DFT results

Within PBE+D3(BJ), an ultrathin sheet of YCBr (C2/m) (1 monolayer) is found to have a workfunction of 4.54 eV.
Sb_Sn (next to 2 S and 4 Se) in a sheet of Sn2GeSSe5 (substituted fraction x = 1/6) was studied in r2SCAN (remark: doubtful), where its workfunction equals 5.67 eV.